1. Pr4Na5Si4O16F (space group I-4): r²SCAN shortest Si–O distance 1.62 Å, shortest Pr–O distance 2.37 Å, shortest Na–O distance 2.48 Å, shortest Pr–F distance 2.63 Å
2. CaLa2Au (space group P4mm): r²SCAN shortest Ca–Au distance 3.17 Å, shortest La–Au distance 3.21 Å, nearest-neighbour La–La distance 3.74 Å
3. EuSnP2O8 (space group C2/m): r²SCAN shortest P–O distance 1.51 Å, shortest Sn–O distance 2.00 Å, shortest Eu–O distance 2.57 Å
4. AuScSi (space group P-62m): r²SCAN shortest Au–Si distance 2.51 Å, shortest Sc–Si distance 2.79 Å
5. C5H6Cl2HgI2N2 (space group P-1): r²SCAN+rVV10 shortest C–H distance 1.09 Å, shortest C–N distance 1.35 Å, nearest-neighbour C–C distance 1.36 Å, shortest C–Cl distance 1.68 Å, shortest Hg–C distance 2.14 Å, shortest Hg–I distance 2.73 Å
6. CaAuScTe3 (space group Cmcm): r²SCAN+rVV10 shortest Au–Te distance 2.70 Å, shortest Sc–Te distance 2.95 Å, shortest Ca–Te distance 3.27 Å
7. Zn5Pd6V (space group Cmmm): r²SCAN shortest Pd–Zn distance 2.62 Å, shortest V–Pd distance 2.67 Å
8. Ga8Zn2Ag (space group P-1): r²SCAN shortest Zn–Ga distance 2.61 Å, nearest-neighbour Ga–Ga distance 2.69 Å, shortest Ag–Ga distance 2.71 Å
9. PaHSeCl (space group R3m): r²SCAN+rVV10 shortest Pa–H distance 2.25 Å, shortest H–Cl distance 2.82 Å, shortest Pa–Se distance 2.85 Å
10. Fe5V2 (space group I4/mmm): r²SCAN nearest-neighbour Fe–Fe distance 2.48 Å, shortest V–Fe distance 2.48 Å
11. Ba5In2P6 (space group Pbam): r²SCAN+rVV10 nearest-neighbour P–P distance 2.25 Å, shortest In–P distance 2.57 Å, shortest Ba–P distance 3.21 Å
12. Y5Ca (space group Cm): r²SCAN nearest-neighbour Y–Y distance 3.57 Å, shortest Ca–Y distance 3.60 Å